When FeRuLaSi2 [I-4m2, no. 119] is calculated with HSE06 hybrid DFT, the calculated band gap is 0.0 eV.